Calculated properties

InGa2AlO6 (R-3), (11-20) surface, 10.3 Å film; HSE06; electron affinity 4.52 eV
orthorhombic CsOsNO3(010) surface (Pnma, No. 62), 7.3 Å film; HISS+SOC; electron affinity 3.49 eV
orthorhombic copper germanium sulphide (Cu2GeS3) (Imm2, No. 44), (010) surface plane, 16.5 Å film; HSE06; electron affinity 4.59 eV
monoclinic CoVO4(100) surface (C2/m, No. 12), 16.6 Å film; r2SCAN+rVV10; electron affinity 7.30 eV
GdVO4 (I41/amd), (100) surface, 3.6 Å film; HSE06; electron affinity 3.18 eV
trigonal RbGaSbH(11-20) surface (P3m1, No. 156), 10.9 Å film; HSE06; electron affinity 2.31 eV
rhombohedral ordered AlP0.6As0.2Sb0.2(11-20) surface (R3m, No. 160), 8.0 Å film; HSE06; electron affinity 4.11 eV
Ba2HfO4 (I4/mmm), (001) surface, 13.3 Å film; HSE06@PBE (remark: doubtful: the cell, or its vacuum, may be too small for this result); electron affinity 0.83 eV